Computed values

crystal	space group	case	theory	remark	result
K2TeCl4Br2	I4/mmm, no. 139	-	optB88-vdW	-	hole effective mass (harmonic mean over directions) 1.363 m0
Pt5InGe	P4/mmm, no. 123	-0.75% biaxial strain in the (001) plane	hybrid DFT (HSE06)	-	cell volume per atom 16.1 Å³ per atom
WTlCl6	F-43m, no. 216	-	hybrid DFT (HSE06)	doubtful: it includes the strain energy of another functional's geometry	heat of formation -0.91 eV per atom
Ni6Ag2Sn4BiSb	P1, no. 1	-	N12	-	DOS near EF (about ±0.4 eV) 0.481 states/eV per atom
Cd3MnTe4	R3m, no. 160	spins alternating (10-10) planes	DFT (LDA)	-	largest single-site spin moment (m_max) 4.347 Bohr magnetons
InAl2	P-3m1, no. 164	-1% biaxial strain in the (0001) plane	DFT (r2SCAN)	-	ε⊥ (normal to the (0001) plane) 0.700 %
Fe3GeO4	I-42m, no. 121	at 3 GPa	DFT (r2SCAN)	not the ground state	a 4.580 angstrom; lattice parameter c 9.547 angstrom; density 5.045 g/cc; average nearest-neighbor distance 1.981 angstrom; minimum first-shell distance around O 1.941 angstrom; longest O–neighbour distance in the first coordination sphere 2.238 angstrom
C40 TiSi2	-	-	MS0	-	DOS near EF (about ±0.2 eV) 0.387 states/eV per atom